Arsenic replacing oxygen in HfZrO4 (HZO) (space group Cmmm, #65) (at the 4g position coordinated by 1 Hf and 2 Zr atoms, mean bond length 2.10 Å) was studied in DFT (r2SCAN), where its arsenic Bader net charge at a total defect charge of +7 equals 2.70 e.